First-principles data

At the BLYP level, ScCu4In (space group F-43m) (+0.8% uniaxial strain along [001]) shows a density of states within about 0.2 eV of the Fermi level of 0.147 states/eV per atom, an energy relative to the unstrained cell of 0.280 meV/atom and a uniaxial stress, positive in tension of 0.744 GPa.
At the DFT (r2SCAN) level, orthorhombic intermetallic LaCo3Pd2 (space group Cmmm, orthorhombic) (-2% uniaxial deformation along [010]) shows a density of states within about 0.2 eV of the Fermi level of 0.826 states/eV per atom, a spin polarisation near the Fermi level of -66.45 %, a largest spin moment on one atom of 1.942 μB, an energy relative to the unstrained cell of 1.922 meV/atom and a uniaxial stress, positive in tension of -2.023 GPa.
According to DFT (LDA), orthorhombic Pd2B (palladium boride) (space group Pnnm, orthorhombic) (biaxially strained by -3.6% in the (100) plane) has a density of states within about 0.2 eV of the Fermi level of 0.266 states/eV per atom.
At the DFT (PBEsol) level, ZrPdAg2 (space group I4/mmm) shows a density of states within about 0.2 eV of the Fermi level of 0.733 states/eV per atom, a mean Fermi velocity of 3.000 10⁵ m/s, a shear modulus (Hill average) of 36.25 GPa, a Young's modulus (Hill average) of 100.5 GPa, an elastic constant C11 of 189.1 GPa and an elastic constant C12 of 140.6 GPa.
According to DFT (PBEsol), monoclinic Ti3Ge5As (space group C2, monoclinic) has a density of states within about 0.2 eV of the Fermi level of 0.361 states/eV per atom, a shear modulus (Hill average) of 100.8 GPa, a Young's modulus (Hill average) of 239.6 GPa, a Poisson's ratio (Hill average) of 0.188, a longitudinal speed of sound in a polycrystal of 6.145 km/s and a transverse speed of sound in a polycrystal of 3.808 km/s.
At the DFT (PBEsol) level, cubic V6SnSb (vanadium tin antimonide) (space group Pm-3, cubic) shows a density of states within about 0.2 eV of the Fermi level of 1.150 states/eV per atom, a shear modulus (Hill average) of 68.61 GPa, a Young's modulus (Hill average) of 183.1 GPa, an elastic constant C11 of 320.1 GPa, an elastic constant C12 of 116.5 GPa and an elastic constant C44 of 52.42 GPa.
According to DFT (r2SCAN), tetragonal LaIrAs (lanthanum iridium arsenide) (space group I4_1md, tetragonal) has a density of states within about 0.2 eV of the Fermi level of 0.534 states/eV per atom.
According to DFT (r2SCAN), cubic intermetallic Hf2RuPd (space group Fm-3m, cubic) has a density of states within about 0.2 eV of the Fermi level of 0.682 states/eV per atom, a mean Fermi velocity of 5.235 10⁵ m/s, a Drude plasma energy (mean over directions) of 5.541 eV and a resistivity times mean free path, ρλ (mean over directions) of 8.999 10⁻¹⁶ Ω m².
According to DFT (r2SCAN), hexagonal TaGe2 (tantalum digermanide) (space group P6_222, hexagonal) has a density of states within about 0.2 eV of the Fermi level of 0.359 states/eV per atom.
At the DFT (LDA) level, MoWGe4 (space group Cmmm) shows a density of states within about 0.2 eV of the Fermi level of 0.275 states/eV per atom.
At the HSE06+D3(BJ) level, trigonal PtTiTe3S (space group P3m1, trigonal) (at the lattice parameters of PtPdTe3S) shows a density of states within about 0.2 eV of the Fermi level of 0.389 states/eV per atom, a spin polarisation near the Fermi level of 74.60 % and a largest spin moment on one atom of 0.355 μB.
At the r2SCAN+SOC level, orthorhombic intermetallic Ti4RhCu (space group Cmmm, orthorhombic) shows a density of states within about 0.2 eV of the Fermi level of 0.506 states/eV per atom.